[r²SCAN] ruthenium metal (Ru) (Fm-3m, no. 225), substitutional P solute on the Ru site at a coherent (111) twin boundary (remark: not checked against measurements; the reference site may not be converged): segregation energy (on the site nearest the fault plane, negative if bound) = 0.085 eV, segregation energy (on the lowest site near the fault, negative if bound) = -0.004 eV